DFT results

NbPd(100) surface (C2/m), film thickness 4.5 Å by PET-MAD-S 1.6 (machine-learned potential) => surface formation energy 2.12 J/m2
PdAuSn8 (P2/c) by r2SCAN => calculated E_gap 0.00 eV
ScAuIn(11-20) surface (P-6m2), film thickness 11.6 Å by MGGAC => electron work function 4.30 eV
LaCoNi (P-6m2), neutral hydrogen at an interstitial site, supercell of 24 atoms by PBEsol => maximum host-atom displacement 0.226 angstrom
CsKH2Br4 (I422) by vdW-DF3-opt2 => mean atomic volume 30.4 Å3/atom
Cu4Al (P213), lead on the aluminum site, Pb doping level: 12.5% by r2SCAN => density of states within about 0.4 eV of the Fermi energy 0.235 states/eV per atom
diindium trioxide (In2O3) (C2/m), (001) surface plane, film thickness 6.6 Å by SevenNet-0 (machine-learned potential) => surface formation energy 0.66 J/m2
trimagnesium dinitride (Mg3N2) (P63/mmc), carbon on the nitrogen site (5-fold site), 1-in-28 replacement by LDA (remark: doubtful: it includes the strain energy of another functional's geometry) => substitution energy 5.51 eV
Ga2Ti2O7 (P21/c), neutral oxygen vacancy defect (site 1 of 4), supercell size: 44 atoms, reference: pure elements by LDA (remark: doubtful: it includes the strain energy of another functional's geometry) => defect formation energy 5.94 eV
hexagonal perovskite barium nickel trioxide, manganese on the nickel site, 1-in-12 replacement by HSE06 => calculated largest spacing between adjacent energy levels near the Fermi level 3.130 eV, calculated energy gap between occupied and unoccupied states 3.130 eV, net magnetic moment of the simulation cell (spin only) 3 Bohr magnetons, maximum site-projected spin moment 2.887 Bohr magnetons
ordered In0.8Al0.2N(010) surface (Cm), film thickness 6.9 Å by LDA => valence band maximum below the vacuum level 5.52 eV
Sr2HfSnO6 (I4/m) by PBEsol => E_form -2.94 eV/atom
BiIn3Se6(010) surface (P21/m), film thickness 6.2 Å by HSE06 => calculated E_gap 1.29 eV
Tl2ReCl2Br4 (C2/m), (001) surface, 5.9 Å film by PBEsol (remark: not the ground state) => magnetization M 0.33 Bohr magnetons per atom
CaMgSn2P4O16 (C2/m) by AK13 (remark: doubtful) => m_h* (harmonic average over directions) 2.514 m_0
Ba2Pt6GeAs (R-3m) by r2SCAN => E_form -0.75 eV/atom